DFT-HSE06 predicts that a Co-for-Si substitution in 4H-SiC (P6₃mc, No. 186) (4H polytype, charge 0, spin 1/2, on the hexagonal site of Si, about Cs symmetry, nucleus: Si with 4 C at 1.88 to 1.90 Å, 3.08 Å from the atom with the most spin, mean of 2 alike) (remark: may be spin-contaminated; the isotropic part lacks core polarization) has a ²⁹Si isotropic hf coupling (A_xx + A_yy + A_zz)/3 of -13.5 MHz and an anisotropic HF interaction constant b for ²⁹Si (defined by A∥ = a + 2b) of -0.69 MHz.
DD-PBE0 on HSE06 geometries predicts that the Ta interstitial in Si (charge +2, spin 3/2, about Td symmetry, nucleus: Si with 4 Si at 2.35 to 2.36 Å, 9.73 Å from the atom with the most spin, mean of 12 alike) (remark: sensitive to the k-mesh; the isotropic part lacks core polarization) has a ²⁹Si isotropic hf coupling (A_xx + A_yy + A_zz)/3 of -1.09 MHz and an anisotropic HF interaction constant b for ²⁹Si (defined by A∥ = a + 2b) of -0.14 MHz.